Computed values

* orthorhombic silicon disulfide, Ir substitutional on Si, 1 in 16: HSE06 (remark: doubtful: it includes the strain energy of another functional's geometry) substitution energy E_sub 3.3 eV
* Zr2InAl [P4/mmm], Zn substituting for Al, 1 in 8: r2SCAN density of states N(E) averaged over approximately E_F ± 0.4 eV 0.635 states/eV per atom